Calculated properties

4H-CSi, Ru_i, spin magnetic moments of 1 and 0 μB in charge states -1 and -2, respectively by DD-r2SCAN → offset ΔQ of the potential energy curve minima for charge states -1 and -2 2.91 amu^½ Å, largest atom displacement on changing charge state, -1/-2 0.32 Å